First-principles data

CdIn$_{2}$GeN$_{4}$ (space group Cmc2$_{1}$) by DD-r2SCANH with spin-orbit coupling → DD-r²SCANH direct–fundamental gap difference E$_{g}$,dir − E$_{g}$ 0.00 eV
YAl$_{3}$O$_{6}$ (space group C2/m), temperature: 300, grain: 20 by Boltzmann equation in PET-MAD, on a structure that the potential relaxed and DFT didn't → mean lattice thermal conductivity κ$_{L}$ at room temperature (BTE, machine learning potential) 12.42 W/m·K, lattice thermal conductivity along the most conductive direction at room temperature from the Boltzmann transport equation with a machine-learned potential 13.66 W/m·K, phonon thermal conductivity κ$_{ph}$ in the direction where it is lowest, from the Boltzmann equation with an ML potential at room temperature 10.99 W/m·K, ratio of κ$_{L}$ along the most conductive direction to that along the least conductive at room temperature (Boltzmann transport, ML interatomic potential) 1.24, average lattice thermal conductivity without isotope scattering at room temperature from the Boltzmann transport equation with a machine-learned interatomic potential 12.43 W/m·K, mean ratio of phonon linewidth to phonon frequency at room temperature from the Boltzmann equation with MLIP force constants 1.44 %
Nb$_{2}$VGe$_{2}$ (space group P4/mbm) by r²SCAN → total magnetic moment per atom 0.18 μB/atom
Hf$_{6}$CCl$_{12}$ (space group R$\bar{3}$) by r²SCAN → mass density 5.84 g/cm³, energy above the lowest-energy combination of other phases 99 meV/atom, E$_{coh}$ 5.06 eV per atom
Ag$_{2}$GaNbO$_{2}$(AsO$_{4}$)$_{2}$ (space group Pna2$_{1}$) by r2SCAN+rVV10 → incompressibility 65 GPa
TaMo8Fe (space group P4/m), (312) surface by r²SCAN → work function Φ 4.00 eV
AgScTe$_{2}$ (space group R$\bar{3}$m) by r²SCAN → total magnetic moment per atom 0.00 μB/atom
Ti$_{4}$ON$_{4}$ (space group I4/m) by r2SCAN, for the best-conducting or the mean polarisation (remark: above a zero of ε1 at 2.09 eV that is too damped to count) → lowest plasmon energy ħω_p (highest-conductivity or averaged polarization) 12.98 eV
GeSiSe$_{3}$ (space group Imma) by r²SCAN → E$_{form}$ -0.04 eV per atom
ZrFePo (space group F-43m), temperature: 300 by Boltzmann equation in r2SCAN → r2SCAN direction-averaged lattice thermal conductivity κ$_{L}$ at room temperature 16.61 W/m·K, κ$_{lat}$ along the lowest-conductivity axis (T = 300 K, BTE, r²SCAN) 16.61 W/m·K, r2SCAN Boltzmann-transport lattice thermal conductivity anisotropy (highest/lowest direction) at room temperature 1.00, mean relative spectral width of the phonon modes at room temperature from Boltzmann transport theory at the r²SCAN level 0.67 %, off-diagonal fraction κ$_{OD}$/κ$_{L}$ at room temperature (BTE, r2SCAN) 0.77 %
KCdInTe$_{3}$ (space group Cc), temperature: 300 by Boltzmann equation in PET-MAD, on a structure that the potential relaxed and DFT didn't → mean lattice thermal conductivity κ$_{L}$ at room temperature (BTE, machine learning potential) 0.34 W/m·K, lattice thermal conductivity along the most conductive direction at room temperature from the Boltzmann transport equation with a machine-learned potential 0.42 W/m·K, phonon thermal conductivity κ$_{ph}$ in the direction where it is lowest, from the Boltzmann equation with an ML potential at room temperature 0.18 W/m·K, ratio of κ$_{L}$ along the most conductive direction to that along the least conductive at room temperature (Boltzmann transport, ML interatomic potential) 2.32, average lattice thermal conductivity without isotope scattering at room temperature from the Boltzmann transport equation with a machine-learned interatomic potential 0.34 W/m·K, mean ratio of phonon linewidth to phonon frequency at room temperature from the Boltzmann equation with MLIP force constants 4.65 %
RbBa$_{2}$GaTe$_{4}$ (space group Pnma) by r2SCAN+rVV10 → total magnetic moment per atom 0.00 μB/atom
Mg1 Sc1 Te2 (space group No. 51) by r²SCAN → total magnetic moment per atom 0.00 μB/atom
La$_{3}$Zn$_{2}$N$_{3}$ (space group I4/mmm) by r²SCAN → photon-energy span of the hyperbolic band 0.00 eV, chroma in the L*a*b* color space 8, CIE L* 64, a* value 0.00, b* 8, lowest principal plasma energy 1.45 eV
Li$_{5}$B$_{4}$ (space group P$\bar{3}$m1) by r²SCAN → mass density 1.13 g/cm³, energy above the lowest-energy combination of other phases 56 meV/atom, E$_{coh}$ 3.79 eV per atom, total density of states (TDOS) at E$_{F}$ 0.21 per eV per atom
MgSb(AsF3)(BF4)2F3 (space group R3) by rev-vdW-DF2 → mass density 3.28 g/cm³, energy above the lowest-energy combination of other phases 43 meV/atom